At the r2SCAN+rVV10 and r2SCAN level, AgMgInSe3 (Cm, No. 8) (remark: signs depend on the cell's orientation) shows a piezoelectric modulus e31 of -0.05 C m⁻², a piezoelectric modulus e32 of 0.18 C m⁻², a piezoelectric modulus e33 of -0.17 C m⁻² and a piezoelectric modulus e35 of -0.14 C m⁻².
At the r2SCAN+U level, CrP3O9 (Cc, No. 9) (remark: has imaginary modes; without LO-TO splitting) shows a maximum zone-center phonon frequency (no LO-TO splitting) of 1335 cm-1.